Zr-Ni-Sn compound Zr5NiSn3 (P63/mcm, hexagonal), (10-12) facet, NM calculation
functional: GGA-PBEsol
surface energy γ: 1.71 J/m2

Ag-In compound Ag7In6 (R-3m, rhombohedral), (01-12) facet
functional: r2SCAN meta-GGA
surface energy γ: 0.62 J/m2

HfPt2 (Cmcm)
functional: r2SCAN+rVV10
elastic shear modulus: 64 GPa
Young's modulus (Y): 175 GPa

ε-Ag3Sn (Pmmn), (001) surface
functional: RPBE
E_ad of O using RPBE: 1.56 eV
adsorption energy of CO calculated with the RPBE functional: -0.02 eV
O adsorption energy minus CO adsorption energy (RPBE): 1.58 eV

Sr2CaTeO6 (P21/c)
functional: HSE06 hybrid DFT
theoretical smallest direct gap: 5.57 eV
calculated density: 5.24 g/cm³
energy above the convex hull of competing phases: -32 meV/atom

strontium yttrium copper telluride SrYCuTe3 (Pnma, orthorhombic)
functional: r2SCAN+rVV10
volume: 29.4 Å^3/atom

La3Ag3Sb4 (I-43d)
functional: evGW0 from r2SCAN
evGW0 direct band gap: 1.01 eV

niobium antimonide Nb5Sb4 (I4/m, tetragonal)
functional: r2SCAN+rVV10
elastic shear modulus: 55 GPa
Young's modulus (Y): 141 GPa

CdSiN2 (Pmc21), (010) surface
functional: the study of adsorption in HSE06 (starting from r2SCAN's structures)
energy of adsorption of CO from the Heyd–Scuseria–Ernzerhof (HSE06) functional: -0.73 eV

lithium chromium titanium oxide Li4CrTiO6 (C2, monoclinic)
functional: r2SCAN+U
elastic shear modulus: 80 GPa
Young's modulus (Y): 195 GPa

Bi3SbS6 (P21/m)
functional: r2SCAN+rVV10
elastic shear modulus: 17 GPa
Young's modulus (Y): 44 GPa

lanthanum scandium iridium oxide La8Sc7IrO24 (P-1, triclinic)
functional: HSE06 hybrid DFT
calculated density: 6.33 g/cm³
energy above the convex hull of competing phases: -1 meV/atom